ordered Ga0.4Al0.6As (Cm), zinc at the gallium position (site 2 of 2), site fraction 1/6
functional: rVV10
remark: doubtful: it includes the strain energy of another functional's geometry
substitution energy: 0.6 eV

TaAu3S2Te2 (Cmm2), niobium at the tantalum position, 1 in every 4, with -0.8% equibiaxial strain parallel to (010) in the ordered crystal's frame
functional: r2SCAN
remark: doubtful: it includes the strain energy of another functional's geometry
substitution energy: -0.2 eV

MoSeTe (P-6m2), chromium at the molybdenum position (next to 6 Se), site fraction 1/8
functional: LDA
remark: doubtful: it includes the strain energy of another functional's geometry
substitution energy: 0.9 eV

SnGe4Si (P3m1), antimony at the tin position, site fraction 1/4
functional: PET-OMAD-S (machine-learned potential)
substitution energy: 0.3 eV

ordered Sc0.25Ga0.5Al0.25N (P-42m), germanium at the scandium position, site fraction 1/4
functional: WC
remark: doubtful: it includes the strain energy of another functional's geometry
substitution energy: 3.6 eV

Ga3AlAs2P2 (P1), Pb substituting for Ga (site 3 of 3), 1 in 12
functional: PBE
remark: doubtful: it includes the strain energy of another functional's geometry
substitution energy: 2.0 eV

PdFeZrSi2 (I-4m2), tungsten at the zirconium position, site fraction 1/5
functional: PET-OMAD-S (machine-learned potential)
substitution energy: 3.5 eV

face-centered cubic ruthenium metal, cobalt substitutional, site fraction 1/27
functional: r2SCAN
substitution energy: 0.6 eV

ThCr2Si2-type BaPd2As2 (I4/mmm), Cs substituting for Ba, 1 in 5
functional: PET-OMat-S (machine-learned potential)
substitution energy: 2.0 eV

Ti8C5 (R-3m), oxygen at the carbon position (site 2 of 3), site fraction 1/20
functional: MACE-MPA-0 (machine-learned potential)
substitution energy: -3.9 eV

magnesia (MgO) (I4/mmm), fluorine at the oxygen position, (001)-oriented, in-plane biaxial strain of -1.2%, 1 of 16 sites doped
functional: PBE
substitution energy: 2.8 eV

Ir4SiGe3 (R3), Sb substituting for Si, 1 in 4
functional: PET-OMat-S (machine-learned potential)
substitution energy: 1.4 eV

Zr4CdAlC2 (P-6m2), Zn substituting for Al, under -0.75% of biaxial strain in the (0001) plane, 1 in 4
functional: PBE
substitution energy: 0.7 eV

ordered Ge0.875Si0.125 (R3), arsenic at the silicon position, site fraction 1/4
functional: AM05
remark: doubtful: it includes the strain energy of another functional's geometry
substitution energy: 0.0 eV

w-BN (P63mc), C substituting for N, 1 in 36
functional: PBE
substitution energy: 4.1 eV

Zn5CdO6 (P3m1), yttrium at the zinc position (site 2 of 5), site fraction 1/15
functional: LDA
remark: doubtful: it includes the strain energy of another functional's geometry
substitution energy: -4.1 eV

zirconium disilicide (ZrSi2) (Fddd), germanium at the silicon position, site fraction 1/24
functional: PBEsol
remark: doubtful: it includes the strain energy of another functional's geometry
substitution energy: 0.1 eV

GeSiO4 (P-421m), Sb substituting for Ge, 1 in 4
functional: SCAN
remark: doubtful: it includes the strain energy of another functional's geometry
substitution energy: 4.0 eV

VNaKF6 (F-43m), tantalum at the vanadium position, site fraction 1/4
functional: PBEsol
remark: doubtful
substitution energy: -1.8 eV

lithium aluminum disulfide (LiAlS2) (P3m1), cadmium at the aluminum position, site fraction 1/9
functional: r2SCAN
remark: doubtful: it includes the strain energy of another functional's geometry
substitution energy: 1.8 eV

Al4In3P3As4 (R3m), silicon at the phosphorus position (site 3 of 3), site fraction 1/12
functional: PBE
remark: doubtful: it includes the strain energy of another functional's geometry
substitution energy: 1.8 eV

LAO (LaAlO3) (I4/mcm), mercury at the aluminum position, site fraction 1/8
functional: PBEsol
substitution energy: 10.7 eV

lithium fluoride (LiF) (Fm-3m), chlorine at the fluorine position, site fraction 1/27
functional: r2SCAN
substitution energy: 3.7 eV

PbSn2Si (P2_1/m), antimony at the lead position, site fraction 1/8
functional: LDA
remark: doubtful: it includes the strain energy of another functional's geometry
substitution energy: 0.0 eV